{"compound": "Fe11Si", "space_group": "No. 12", "method": "HSE06", "density of states within about 0.4 eV of the Fermi level [states/eV per atom]": 0.385, "spin polarisation near the Fermi level [%]": -37.93, "largest spin moment on one atom [μB]": 3.059}
{"compound": "TiBiSe2", "space_group": "No. 187", "method": "SevenNet-l3i5 (machine-learned potential)", "volume [Å³ per atom]": 24}
{"compound": "Sc6Ga2N (111) surface", "space_group": "No. 225", "system": "10.0 Å film", "method": "r2SCAN", "surface energy [J/m²]": 1.4}
{"compound": "NaIn2I3 (001) surface", "space_group": "No. 71", "system": "21.5 Å film", "method": "LDA", "ionization energy [eV]": 4.7}
{"compound": "Sc3C2Sb", "space_group": "No. 194", "system": "neutral missing Sc atom (6-fold site), 36-atom cell", "method": "LDA", "remark": "doubtful: the average over energy may be far from the value at the Fermi level itself, and can even change the other way", "density of states within about 0.4 eV of the Fermi level [states/eV per atom]": 0.622}
{"compound": "rocksalt ScSe", "space_group": "No. 225", "method": "r2SCAN", "formation energy [eV per atom]": -1.8}
{"compound": "Au9Ga2Bi", "space_group": "No. 191", "method": "vdW-DF3-opt2", "density of states within about 0.4 eV of the Fermi level [states/eV per atom]": 0.300}
{"compound": "Y4CuIn (100) surface", "space_group": "No. 11", "system": "10.4 Å film", "method": "HSE06", "remark": "doubtful: it includes the strain energy of another functional's geometry", "surface energy [J/m²]": 1.1}